Computed values

We ran r2SCAN meta-GGA on a neutral Sc self-interstitial in tetragonal Sc$_4$BiSb$_2$ (I-42d, No. 122) (supercell of 28 atoms) and found that its density of states within about 0.4 eV of the Fermi energy is 0.952 states/eV per atom. We ran DFT-LDA on substitutional N on the O site (5-fold site) in güggenite (MgCu$_2$O$_3$) (dopant: N, 16.7%) (remark: doubtful: the cell isn't fully relaxed) and found that its density of states within about 0.4 eV of the Fermi energy is 0.367 states/eV per atom.